Computed values

Formula; Space group; Functional; Result
Cs1 Cu3 S2; P-3m1; r2SCAN+rVV10; bulk modulus 21 GPa
Cd1 Co1 O7 P2; P1; r2SCAN+U; computed band gap 3.81 eV